r²SCAN+rVV10//rev-vdW-DF2 gives SiH2CH2CHCH2* dissociation to SiHCH2CHCH2* + H* on Si-terminated PtSi(011) (cell axes ordered b < a < c) (remark: not checked against measurements) a reaction energy (each species adsorbed separately) of -0.66 eV.

optB86b-vdW predicts that a bilayer of α-In2Se3 (fourfold side down) on α-In2Se3 (fourfold side up) in AcBbA AbBcA stacking (at +4% biaxial strain, sites lettered from the bottom, anions in capitals) (remark: not checked against measurements; sensitive to the choice of valence shells) has an energy relative to AcBbA BcCaB stacking of 123.13 meV per unit cell and an interlayer spacing between the facing atomic planes of 3.825 Å.

r²SCAN ΔSCF on r²SCAN+rVV10 geometries gives a C atom (in C3H9AlNO; bonded to H, O and 2 C) of the adsorbed product of the step N-AlMe(OiPr)* + NH3 → N-Al(NH2)(OiPr)* + CH4 (earlier: AlMe2(OiPr) monomer binds at N-H and loses Me as CH4) on β-Si3N4(0001) with 6.0 NH2 and 6.0 NH per nm² (coverage 0.67 per nm²) (remark: its lab check passed, but had no case like this; the product may have lower forms) a core-level C 1s binding energy (from the vacuum level of the adsorbate-free surface, calibrated to one measured line) of 290.39 eV.

PBEsol on HSE06 geometries predicts that the complex formed by an Al-for-Ga substitution and a Zn vacancy in IGZO (space group P2/m) (Ga and Zn ordered in rows, charge -1, spin 1/2, about C1 symmetry, nucleus: O with 3 In at 2.09 to 2.10 Å, 3.07 Å from the atom with the most spin) (remark: this charge is never the stable one) has an isotropic ¹⁷O hyperfine coupling a of -12.5 MHz, an axial ¹⁷O hyperfine coupling b (A∥ = a + 2b) of -18.7 MHz, a quadrupole coupling eQVzz/h of ¹⁷O of 1.79 MHz and a net spin on the atom (in its Voronoi cell) of 0.124 electrons.

TASK on r²SCAN+rVV10 geometries gives the Pt(111)/w-Al0.67Sc0.33N(0001)/Pt(111) capacitor in short circuit (8 cation planes thick, ordered alloy with zigzag chains of the rarer cation, fcc Pt strained to fit the film, single domain, with 1 N added for each outermost cation at its top interface, polarized away from the top interface) (remark: not checked against measurements; an interface reacted) an out-of-plane electric field in the film (negative if it opposes the polarization) of -0.9 MV/cm.

r²SCAN gives an O atom (bonded to 3 In; 1.74 Å from the defect) at interstitial H (charge +1; as a hydroxyl; nearest metals Zn at 2.4 Å, In at 2.5 Å, In at 2.8 Å, In at 3.0 Å and In at 3.1 Å) in In-Ga-Zn oxide (amorphous, 5:1:3 metal atomic ratio) (remark: not checked against measurements; a learned potential made the glass; without the cell's charged background, about 0.2 eV higher per unit of positive charge; with the core hole its sign may differ) an initial-state O 1s binding-energy shift (relative to its element's mean in the defect-free film) of -0.24 eV and an initial-state O 1s binding-energy shift (relative to the same atom without the defect) of 0.29 eV.

RPBE//rev-vdW-DF2 gives the reaction CH3Br* → CH3* + Br* on Mo(110) an activation barrier from the adsorbed reactant of 0.46 eV and an energy of the transition state relative to the gas-phase reactant of 0.23 eV.

HSE06 on r²SCAN geometries gives an O atom (bonded to 1 Ga and 2 Zn; 3.15 Å from the defect) at an O vacancy holding one H (charge -1; as H on metal; the missing O was bonded to 1 In and 3 Zn; nearest metals Ga at 1.5 Å, In at 1.8 Å, Zn at 2.5 Å, Zn at 2.6 Å and Zn at 3.3 Å) in In-Ga-Zn oxide (amorphous, 1:1:4 metal atomic ratio) (remark: such values missed their lab check; a learned potential made the glass; metals trap two of the electrons, and in HSE06 such forms are almost never as stable as charge +1) a quadrupole coupling C_Q of ¹⁷O of 5.04 MHz.